Computed values

ZrMoN [No. 129], -0.5% uniaxial strain along [110]; DFT (r2SCAN); lattice constant a 3.210 Å; lattice constant c 7.814 Å; density 8.296 g/cm³; mean distance to the nearest neighbour 2.222 Å; shortest distance from Mo to its first shell of neighbours 2.198 Å; longest distance from Mo to its first shell of neighbours 2.198 Å